Simulation summary

When tetragonal TiAl3 (I4/mmm, No. 139) is calculated with r²SCAN, the sum of the elastic compliance constants s11 and s12 at 0 K is 3.71 1/TPa, the compliance coefficient S13 (0 K) is -0.84 1/TPa and the compliance coefficient S33 (0 K) is 4.80 1/TPa.
When orthorhombic ZnGaAlO4 (Imma, No. 74) (at 600 K) is calculated with r²SCAN, the phonon frequency at 50% of cumulative κ_lat (grain size 100 nm) is 104 cm⁻¹ and the phonon frequency at 90% of cumulative κ_lat (grain size 100 nm) is 312 cm⁻¹.
We ran r²SCAN on CoRu3 (P-6m2) and found that its axial thermal expansivity (1/a)(da/dT) at 300 K is 7.6 ×10⁻⁶ K⁻¹, its b-axis CTE at 300 K is 7.6 ×10⁻⁶ K⁻¹ and its coefficient of thermal expansion (CTE) in the c direction at 300 K is 10.4 ×10⁻⁶ K⁻¹.
We ran r²SCAN on orthorhombic SrGe6N8 (Imm2, No. 44) and found that its formation enthalpy is -0.33 eV per atom.
We ran HSE06 + SOC on n-type carriers in orthorhombic YMgScS4 (Imma, No. 74) and found that its Seebeck coefficient α for a doping density of 1e+18/cm³ at 300 K is -402 uV/K, its Seebeck coefficient α for a doping density of 1e+19/cm³ at 300 K is -212 uV/K, its Seebeck coefficient α for a doping density of 1e+20/cm³ at 300 K is -71 uV/K and its Seebeck coefficient α for a doping density of 1e+21/cm³ at 300 K is -42 uV/K.
We ran r²SCAN on orthorhombic Mg6Sn2Si (Immm, No. 71) (remark: without LO-TO splitting) and found that its maximum zone-center phonon frequency (no LO-TO splitting) is 294 cm⁻¹.
We ran r2SCAN+U on monoclinic Ni3Mo2O8(TeO3) (C2/m, No. 12) and found that its calculated direct gap Eg^dir is 3.00 eV and its calculated energy gap including spin-orbit interaction is 2.95 eV.
We ran r²SCAN on tetragonal Ca4GeS5 (I4, No. 79) and found that its spontaneous polarization is 13.2 μC/cm2, its upper-bound estimate of the polarization reversal barrier Eb is 11.8 meV per atom, its upper limit on the depth of the polar energy well is 11.8 meV per atom, its upper bound on the ideal switching field is 10.3 MV/cm and its total-energy difference E(nonpolar reference) − E(polar) is 11.8 meV per atom.
We ran r2SCAN+U on MgCrO(PO4) (C2/c) (remark: has imaginary modes) and found that its wavenumber of the most imaginary phonon mode is -89 cm⁻¹, its largest phonon frequency in the Brillouin zone is 1136 cm⁻¹ and its ωLO,max at Γ is 1136 cm⁻¹.
We ran HSE06 + SOC on holes in Mg3CdTe4 (P-4m2) and found that its max. power factor/τ (T = 300 K) is 6.9 ×10¹⁰ W/(m K² s), its max. power factor/τ (T = 600 K) is 16 ×10¹⁰ W/(m K² s) and its max. power factor/τ (T = 900 K) is 28 ×10¹⁰ W/(m K² s).
When cotunnite-type MnF2 (Pnma) is calculated with r2SCAN+U, the gravimetric heat capacity at constant volume (298 K) is 0.706 kJ/(kg K).
When triclinic Na4NiTeO6 (P-1, No. 2) is calculated with r2SCAN+U and HSE06, the static εr is 10.2.
We ran r²SCAN on hexagonal Hf2CP (P6_3/mmc, No. 194) and found that its average on-site force constant of Hf is 222 N/m, its average on-site force constant of C is 187 N/m and its average on-site force constant of P is 192 N/m.
When n-type carriers in triclinic SrZn(OH)4·H2O (P-1, No. 2) is calculated with r2SCAN + SOC, the Seebeck coefficient α for a doping density of 1e+18/cm³ at 300 K is -395 uV/K, the Seebeck coefficient α for a doping density of 1e+19/cm³ at 300 K is -205 uV/K and the Seebeck coefficient α for a doping density of 1e+20/cm³ at 300 K is -64 uV/K.
When orthorhombic TaW3 (Immm, No. 71) is calculated with r²SCAN, the ωp is 6.6 eV, the root-mean-square Fermi velocity is 0.91 ×10⁶ m/s, the ħω_ln is 18 meV, the Allen–Dynes root-mean-square phonon frequency ω2 is 20 meV, the product λ⟨ω²⟩ of electron-phonon coupling strength and mean-square phonon energy is 66 meV² and the phonon energy at which the cumulative electron-phonon coupling λ(ω) reaches half its total is 20 meV.
When rhombohedral BiNi2FeO6 (R3, No. 146) (at 600 K) is calculated with r2SCAN+U, the phonon frequency at 50% of cumulative κ_lat (grain size 100 nm) is 73 cm⁻¹ and the phonon frequency at 90% of cumulative κ_lat (grain size 100 nm) is 219 cm⁻¹.